Computed values

wurtzite-type AlN with calcium substituted on 8.33% and hafnium on 8.33% of the cation sites, (0001) film, in-plane biaxial strain 0%, a single quasi-random Al40Ca4Hf4N48 configuration by r²SCAN+rVV10 (remark: this method missed its lab check) -> high-frequency dielectric constant perpendicular to the c axis 4.60, ε∞,∥ 4.83
wurtzite AlN with Sr on 4.17% of the cation sites and Ge on 4.17% of the cation sites, stress-free, one quasi-random Al44Sr2Ge2N48 cell by DFT-LDA (remark: the same calculation in r2SCAN+rVV10 missed its lab check) -> high-frequency dielectric constant perpendicular to the c axis 4.66, ε∞,∥ 4.83
wurtzite-type AlN with strontium substituted on 12.5% and germanium on 12.5% of the cation sites, fully relaxed, single Al36Sr6Ge6N48 SQS by HSE06 hybrid DFT (remark: the same calculation in r2SCAN+rVV10 missed its lab check) -> high-frequency dielectric constant perpendicular to the c axis 4.56, ε∞,∥ 4.64
wurtzite AlN with Mg on 25% of the cation sites and Hf on 25% of the cation sites, stress-free, one quasi-random Al24Mg12Hf12N48 cell by r2SCAN meta-GGA (remark: the same calculation in r2SCAN+rVV10 missed its lab check) -> high-frequency dielectric constant perpendicular to the c axis 4.96, ε∞,∥ 5.25
Ti-doped wurtzite Zn0.67Mg0.33O with Ti on 2.08% of cation sites and charge-compensating vacancies on 2.08% of cation sites, fully relaxed, single Zn30Mg16TiO48 SQS by HSE06 hybrid DFT (remark: the same calculation in r2SCAN+rVV10 missed its lab check) -> high-frequency dielectric constant perpendicular to the c axis 3.31, ε∞,∥ 3.37
wurtzite AlN with Mg on 25% of the cation sites and Ta on 12.5% of the cation sites, (0001) film at +2% biaxial strain, one quasi-random Al30Mg12Ta6N48 cell by r²SCAN+rVV10 (remark: this method missed its lab check) -> high-frequency dielectric constant perpendicular to the c axis 4.79, ε∞,∥ 5.16
wurtzite-type AlN with indium substituted on 4.17% and lanthanum on 4.17% of the cation sites, fully relaxed, single Al44In2La2N48 SQS by HSE06 hybrid DFT (remark: the same calculation in r2SCAN+rVV10 missed its lab check) -> high-frequency dielectric constant perpendicular to the c axis 4.42, ε∞,∥ 4.57
wurtzite Al0.67Sc0.33N with Zn on 2.08% of the cation sites and Hf on 2.08% of the cation sites, stress-free, one quasi-random Al30Sc16HfZnN48 cell by HSE06 hybrid DFT (remark: the same calculation in r2SCAN+rVV10 missed its lab check) -> high-frequency dielectric constant perpendicular to the c axis 4.81, ε∞,∥ 5.05
wurtzite GaN doped with 16.7% La on the cation sites, (0001) film, in-plane biaxial strain -1%, a single quasi-random Ga40La8N48 configuration by DFT-LDA (remark: the same calculation in r2SCAN+rVV10 missed its lab check) -> high-frequency dielectric constant perpendicular to the c axis 6.60, ε∞,∥ 6.76
wurtzite-type AlN with beryllium substituted on 25% and silicon on 25% of the cation sites, fully relaxed, single Al24Be12Si12N48 SQS by r2SCAN meta-GGA (remark: the same calculation in r2SCAN+rVV10 missed its lab check) -> high-frequency dielectric constant perpendicular to the c axis 4.30, ε∞,∥ 4.46
wurtzite-type AlN with strontium substituted on 12.5% and titanium on 12.5% of the cation sites, fully relaxed, single Al36Sr6Ti6N48 SQS by GGA-PBEsol (remark: the same calculation in r2SCAN+rVV10 missed its lab check) -> high-frequency dielectric constant perpendicular to the c axis 5.64, ε∞,∥ 5.89
wurtzite AlN with Sc on 45.8% of the cation sites, stress-free, one quasi-random Al26Sc22N48 cell by GGA-PBEsol (remark: the same calculation in r2SCAN+rVV10 missed its lab check) -> high-frequency dielectric constant perpendicular to the c axis 5.75, ε∞,∥ 6.18